Within HISS, a copper disulphide(11-20) slab (space group R-3m) (t_film = 12.7 Å) is found to have a density of states within about 0.2 eV of the Fermi energy of 0.373 states/eV per atom. Within PBEsol, an AuMoV2(110) slab (space group P4/mmm) (t_film = 6.6 Å) is found to have a density of states within about 0.2 eV of the Fermi energy of 1.145 states/eV per atom. A (001) film of ScYSb2 (slab thickness ca. 8 Å, Miller indices {110} referred to the underlying cubic lattice) was studied in r2SCAN, where its density of states within about 0.2 eV of the Fermi energy equals 0.142 states/eV per atom. an AgAuSb(110) slab (space group F-43m) (t_film = 18.2 Å) was studied in optB86b-vdW, where its density of states within about 0.2 eV of the Fermi energy equals 0.396 states/eV per atom.